Computed values

formula & symmetry & case & theory & remark & vertical emission energy for radiative electron capture at charge state -1 [eV] & vertical photoionization energy for electron emission from charge state -2 [eV] \\
\hline
monoclinic hafnium dioxide & P2$_1$/c, monoclinic & $\mathrm{Co_{Hf}}$ center, net spin 4 μB at charge -1 and 3 μB at charge -2 & HISS & such values missed their lab check & 3.05 & 5.21 \\